Calculated properties

Crystal, Symmetry, Method, Density [g/cm³], Mean distance to the nearest neighbour [Å], Lattice constant a [Å], Lattice constant c [Å], Mean distance from the Zr site to its 6 nearest neighbours [Å]
hexagonal Zr₂Mo₃N₅ (zirconium molybdenum nitride), "P6̄m2, No. 187", PBEsol, 8.392, 2.185, 2.943, 14.25, 2.291